crystal, case, theory, remark, result
substitutional I at a site 4.3 Å below the Rh(111) surface, -, RPBE on rescaled rev-vdW-DF2 geometries, the same calculation in rev-vdW-DF2 missed its lab check on pure metals, "incorporation energy of I in place of Rh (I supplied by gaseous HI minus ½ H2, displaced atom going to crystalline Rh) 2.81 eV"
I in place of one Si atom 4.4 Å below the Si-terminated C54-TiSi2(111) surface, axes a < b < c, r²SCAN+rVV10 on rescaled rev-vdW-DF2 geometries, the same calculation in rev-vdW-DF2 missed its lab check on pure metals; the clean surface is partly reconstructed, "incorporation energy of I in place of Si (I supplied by gaseous HI minus ½ H2, displaced atom going to crystalline Si) 2.80 eV"